First-principles data

With r²SCAN, we obtain for the H-decorated C_O defect in the near-interface region of a-Al$_{2}$O$_{3}$ on bixbyite In$_{2}$O$_{3}$(001) (6.2 Å into the bixbyite In2O3 from interface 1) (remark: one site in one model; the defect moves or rebonds away from this site; an unsure charge correction; the passivant doesn't stay bonded at the defect; includes a wider rearrangement of the stack; its depth differs with its charge; not checked against measurements) a H binding energy at fixed charge state q = +5 (free-atom reference, positive = bound) of 3.14 eV.
With TASK, we obtain for an Al vacancy in the near-interface region of SiO$_{2}$ on polar-face Al$_{0.25}$Ga$_{0.75}$N (0.6 Å into the Al0.25Ga0.75N from interface 1, the metal face, (0001), of Al0.25Ga0.75N against SiO2, at a site bonded to 3 N + 1 O) (remark: one site in one model; shallow levels aren't counted; the defect moves or rebonds away from this site; includes a wider rearrangement of the stack) a stable charge state q at E$_{F}$ = E$_{V}$ (Al$_{0.25}$Ga$_{0.75}$N) of 3 e and a stable charge q at the Al$_{0.25}$Ga$_{0.75}$N conduction-band edge Fermi level position of -3 e.
With rev-vdW-DF2, we obtain for Ru(CO) on the (10$\bar{1}$5) surface of ruthenium precovered with 11.8 oxygen atoms per nm² (1.35 nm² cell) (remark: the layer rearranges into a higher form than its reference, and a lower one may exist; the search may have missed a lower arrangement of the layer) a net QTAIM charge on the adsorbate of 0.94 e, a work function change upon adsorption, ΔΦ of -0.22 eV and a highest harmonic vibrational frequency of the adsorbate of 2011 cm⁻¹.
With LAK on r2SCAN geometries, we obtain for an In atom (with a share of the trapped electrons; neighbours O at 2.06, 2.14 and 2.15 Å; nearest metal In at 2.84 Å; 1.44 Å from the defect) at an O vacancy (charge 0; the missing O was bonded to 3 In; nearest metals In at 1.4 Å, In at 2.1 Å, In at 2.2 Å, Ga at 3.1 Å and Zn at 3.3 Å) in a-InGaZnO (In:Ga:Zn = 2:3:1) (remark: such values missed their lab check, which had only other elements; a learned potential made the glass) a QCC C_Q for In-115 of -209 MHz and a quadrupolar asymmetry parameter η$_{Q}$ of 0.07.